RPBE//rev-vdW-DF2 gives the reaction Mo(PhEt)2* + O* → Mo(cyclo[C(CHCH3)CHCHCHCHCH])(PhEt)* + OH* on Mo(110) (PhEt: ethylbenzene) an energy barrier measured from the isolated adsorbed reactants of 1.42 eV.
RPBE//rev-vdW-DF2 predicts that the surface reaction SiN(CH3)2* + H* → HN(CH3)2* + Si* on the Co/Si-terminated CoSi(100) surface (remark: the saddle is only one stage's, and another may be higher; DFT didn't follow the whole path) has an energy barrier measured from the isolated adsorbed reactants of 0.63 eV.
r2SCAN+rVV10//rev-vdW-DF2 predicts that the reaction H2O* + O* → 2 OH* on Al-terminated γ-TiAl(110) (remark: the same calculation in rev-vdW-DF2 missed its lab check; the slab's lower magnetic state isn't used; the top lies below the separated reactants or products) has an energy barrier measured from the isolated adsorbed reactants of -0.06 eV.
optB88-vdW//rev-vdW-DF2 gives the reaction CCHCHCHCHC* + O* → CCHCHCHCC* + OH* on Ir(111) (remark: the same calculation in rev-vdW-DF2 missed its lab check) an energy barrier measured from the isolated adsorbed reactants of 1.76 eV.
optB88-vdW//rev-vdW-DF2 gives MoOCl4* + SiI3* → MoOCl3* + SiClI3* on Mo3Si(110) (Si termination) (remark: the same calculation in rev-vdW-DF2 missed its lab check) an energy barrier measured from the isolated adsorbed reactants of 1.02 eV.
r2SCAN+rVV10//rev-vdW-DF2 predicts that the reaction TiF2* + H* → TiF* + HF* on Si/Ti-terminated Ti5Si3(0001) (remark: the same calculation in rev-vdW-DF2 missed its lab check; run without spin, with rev-vdW-DF2's change with spin added; the program warned about an electronic state) has an energy barrier measured from the isolated adsorbed reactants of 3.38 eV.
optB88-vdW//rev-vdW-DF2 predicts that TaBr5* + SiH3* → TaBr4* + SiH3Br* on TaSi2(10-12) (Si termination) (remark: the same calculation in rev-vdW-DF2 missed its lab check; a lower path, on which other bonds change too, may exist; the barrier may be far too high, as the path may not begin at the reactant's lowest pose; only an estimate, as no saddle converged) has an energy barrier measured from the isolated adsorbed reactants of 1.57 eV.
optB88-vdW//rev-vdW-DF2 gives the surface reaction RuHOF3(ads) + H(ads) → RuOF3(ads) + H2(ads) on Ru(0001) (remark: the same calculation in rev-vdW-DF2 missed its lab check; further bonds break past the saddle) an energy barrier measured from the isolated adsorbed reactants of 0.90 eV.
RPBE//rev-vdW-DF2 gives the reaction MoCp2* + H* → Mo(Cp)* + CpH* on Si-terminated tetragonal MoSi2(112) (remark: the surface itself rearranges; the saddle is only one stage's, and another may be higher; DFT didn't follow the whole path) an energy barrier measured from the isolated adsorbed reactants of 1.33 eV.
rev-vdW-DF2 gives the reaction CH3C* + O* → CH2C* + OH* on Rh(111) (remark: this method missed its lab check) an energy barrier measured from the isolated adsorbed reactants of 1.47 eV.
optB88-vdW//rev-vdW-DF2 predicts that the elementary step WCl5* + SiCl3* → WCl4* + SiCl4* on Si-terminated tetragonal WSi2(112) (remark: the same calculation in rev-vdW-DF2 missed its lab check; the saddle is mainly another motion than the bond's breaking; a reactant or product has no intact minimum; further bonds break past the saddle) has an energy barrier measured from the isolated adsorbed reactants of 1.28 eV.
RPBE//rev-vdW-DF2 gives the surface reaction CoCl2(ads) + Al(ads) → AlCl(ads) + CoCl(ads) on Co(0001) (remark: the saddle has no imaginary mode on a rigid slab; the saddle is only one stage's, and another may be higher; DFT didn't follow the whole path) an energy barrier measured from the isolated adsorbed reactants of 0.06 eV.